{"compound": "trigonal Li2PbF6", "space_group": "P-31m, #162", "method": "PBEsol", "bulk elastic modulus [GPa]": 57}